First-principles data

ordered Mg₀.₅Zn₀.₅GeO₃ in R3, +1.5% biaxial strain in the (0001) plane
functional: rigid-ion Morse (force field)
energy relative to the unstrained cell: 6.425 meV/atom
mean in-plane stress, positive in tension: 6.851 GPa

AuCuSnBi in P2/m, -1.6% uniaxial strain along [010]
functional: MACE-MPA-0 (machine-learned potential)
energy relative to the unstrained cell: 0.789 meV/atom
uniaxial stress, positive in tension: -0.684 GPa

BaSr₂MgGe₂O₈ in P-3m1, -3% biaxial strain in the (0001) plane
functional: rigid-ion Morse (force field)
energy relative to the unstrained cell: 16.30 meV/atom
mean in-plane stress, positive in tension: -6.437 GPa

ordered W₀.₇₅Mo₀.₂₅O₃ in P4/mmm, +2.25% shear strain between [100] and [001]
functional: GGA-PBEsol
energy relative to the unstrained cell: 1.474 meV/atom
shear stress: 1.524 GPa

Ti₂CuAl in P4/mmm, +5.4% shear strain between [001] and [110]
functional: SevenNet-0 (machine-learned potential)
energy relative to the unstrained cell: 6.824 meV/atom
shear stress: 2.729 GPa

Fe2PtPdNi8 in Pm, -1.5% uniaxial strain along [001]
functional: EAM (force field)
energy relative to the unstrained cell: 0.993 meV/atom
uniaxial stress, positive in tension: -1.797 GPa

ordered InTe₀.₂₅Se₀.₂₅S₀.₅ in R3m, +2.25% shear strain between [1-100] and [0001]
functional: SevenNet-0+D3(BJ) (machine-learned potential)
energy relative to the unstrained cell: -0.205 meV/atom
shear stress: 0.049 GPa

Pt₃TeS₂Se₃, 2D slab, +2% biaxial strain in its plane
functional: GFN1-xTB (tight binding)
energy relative to the unstrained cell: 6.498 meV/atom
mean in-plane stress, positive in tension: 1.288 N/m